Calculated properties

Task: estimate the vdW-DF2 result for tetragonal Na2MgSbH (P4/mmm, No. 123).
Answer: enthalpy of formation -0.34 eV atom⁻¹